Calculated properties

amorphous Si3N4 with 4.3 NH2 and 4.3 NH per nm², reaction [C2H2N3]* + MoO2Cl2 → Cl* + [C2H2N3]MoO2Cl at a full inhibitor layer of 1,2,4-triazole (bound by triazole + NH2* → C2H2N3* + NH3; 3.4 per nm²), 1.16 nm² cell, gas at 10 Pa
functional: transition-state theory on HSE06-D3(BJ)//r2SCAN+rVV10
remark: not checked against measurements; an unconfirmed saddle; its edge-sharing tetrahedra may be unusually reactive; one patch of a glass that a learned potential made; the slab has a lower form; with estimated vibrations
log10 of the net rate per site in s⁻¹ at 250 °C, ignoring competing reactions: -5.5
log10 of the net rate per site in s⁻¹ at 400 °C, ignoring competing reactions: -4.4
log10 of the net rate per site in s⁻¹ at 550 °C, ignoring competing reactions: -3.7

OH-terminated amorphous SiO2 (4.1 OH nm⁻²), reaction O-H* + acetone → O-(acetone·H)*, supercell area 1.45 nm², p_gas = 10 Pa
functional: transition-state theory on ωB97M-V//r2SCAN+rVV10
remark: r2SCAN+rVV10 missed its lab check on sticking probabilities; one patch of a glass that a learned potential made; the product can fall back, so it assumes a further step that takes 1 s; the slab has a lower form
log10 of the net rate per site in s⁻¹ at 150 °C, ignoring competing reactions: -8.8
log10 of the net rate per site in s⁻¹ at 250 °C, ignoring competing reactions: -9.9
log10 of the net rate per site in s⁻¹ at 350 °C, ignoring competing reactions: -10.6
log10 of the net rate per site in s⁻¹ at 450 °C, ignoring competing reactions: -11.2

OH-terminated amorphous Al2O3 (7.2 OH nm⁻²), reaction MoCl5 → MoCl4* + Cl* at a full inhibitor layer of butanoic acid (bound by nPrCOOH + OH* → C4H7O2* + H2O; 4.5 per nm²), less one molecule per cell,, supercell area 1.11 nm², p_gas = 10 Pa
functional: transition-state theory on rev-vdW-DF2//r2SCAN+rVV10
remark: not checked against measurements; no saddle was found; one patch of a glass that a learned potential made; the product can fall back, so it assumes a further step that takes 1 s; the products lie above the transition state; the reference layer relaxed to a lower form; the slab has a lower form; with estimated vibrations
log10 of the net rate per site in s⁻¹ at 250 °C, ignoring competing reactions: -14.3
log10 of the net rate per site in s⁻¹ at 400 °C, ignoring competing reactions: -14.2
log10 of the net rate per site in s⁻¹ at 550 °C, ignoring competing reactions: -14.1

bare Ru(0001), reaction Ru(EtCp)(NC4H4) → Ru(EtCp)* + NC4H4* (Ru(EtCp)(NC4H4) = (ethylcyclopentadienyl)(pyrrolyl)ruthenium) at a full inhibitor layer of butanethiol (bound by BuSH → C4H9S* + ½ H2; 5.7 per nm²), 1.57 nm² cell, gas at 10 Pa
functional: transition-state theory on rev-vdW-DF2//r2SCAN+rVV10
remark: not checked against measurements; from a constrained structure, not a true saddle; the final products' energy is unknown; the inhibitors move aside, over an unknown barrier; with estimated vibrations
log10 of the net rate per site in s⁻¹ at 150 °C, ignoring competing reactions: -67.5
log10 of the net rate per site in s⁻¹ at 250 °C, ignoring competing reactions: -54.8
log10 of the net rate per site in s⁻¹ at 350 °C, ignoring competing reactions: -46.2